Simulation summary

Au5Zn2Ga2 intermetallic in C2/m, (001) surface, 10.5 Å film
functional: HSE06
remark: doubtful
N(E) within ~0.2 eV of E_F: 0.206 states/eV per atom

CaNiGa2 intermetallic in Cmcm, (001) surface, 17.2 Å film
functional: optPBE-vdW
N(E) within ~0.2 eV of E_F: 0.513 states/eV per atom

ZnAl intermetallic in P4/nmm, (100) surface, 12.7 Å film
functional: rMGGAC
N(E) within ~0.2 eV of E_F: 0.354 states/eV per atom

Mg4Pt2Ag intermetallic in R-3m
functional: r2SCAN
N(E) within ~0.2 eV of E_F: 0.338 states/eV per atom

Pd5Sn in Cmmm, (100) surface, 8.0 Å film
functional: LDA
N(E) within ~0.2 eV of E_F: 0.852 states/eV per atom

SrMg4 in I4/m
functional: rev-vdW-DF2
N(E) within ~0.2 eV of E_F: 0.453 states/eV per atom

ZrAu3 in Pmmn, (100) surface, 12.0 Å film
functional: rev-vdW-DF2
N(E) within ~0.2 eV of E_F: 0.621 states/eV per atom

rhodium zinc antimonide (Rh3Zn2Sb) in P-3m1, (11-20) surface, 6.5 Å film
functional: r2SCAN
N(E) within ~0.2 eV of E_F: 0.555 states/eV per atom

barium calcium tantalum oxide (Ba2CaTaO6) in C2/m, (010) surface, 11.9 Å film
functional: HISS
N(E) within ~0.2 eV of E_F: 0.547 states/eV per atom

BaSrMgIn intermetallic in F-43m, (110) surface, 11.7 Å film
functional: vdW-DF
N(E) within ~0.2 eV of E_F: 0.709 states/eV per atom

TiTa intermetallic in Cmmm, (100) surface, 9.3 Å film
functional: optPBE-vdW
remark: doubtful: the cells may differ in a second way, such as a distortion that only some of them made, so their differences needn't come from the stated change
N(E) within ~0.2 eV of E_F: 1.636 states/eV per atom

Y5PtZn4 intermetallic in P4/mmm, (101) surface, 10.4 Å film
functional: HSEsol
N(E) within ~0.2 eV of E_F: 0.660 states/eV per atom